Simulation summary

aqueous [Pd(C2H4NO2)(H2O)2]⁺, square planar, singlet, ligand bound by 1 amine N and 1 carboxyl O; ligand, in any protonation state: glycinate | B3LYP-D4/C-PCM with 12 explicit outer waters | mean length of the Pd–O bonds to the ligand's carboxyl donors: 1.986 Å | average Pd–N(amine) bond length: 2.019 Å | ⟨r(Pd–OH2)⟩: 2.071 Å | count of donated hydrogen bonds to outer-sphere water: 5 | number of H-bonds accepted by the solute from the outer waters: 3
polar orthorhombic (Pca21) HfO2 with Nd on 18.8% of the cation sites and compensating vacancies on 4.69% of the O sites, stress-free, one quasi-random Hf26Nd6O61 cell, single domain, axis 1 the long one and 3 along the polarization as counted from fluorite | DFT (LDA) (remark: not checked against measurements; the polar phase is strongly distorted) | elastic tensor component C11: 372 GPa | elastic tensor component C22: 374 GPa | elastic tensor component C33: 371 GPa | elastic tensor component C23: 144 GPa | elastic tensor component C13: 133 GPa | elastic tensor component C12: 147 GPa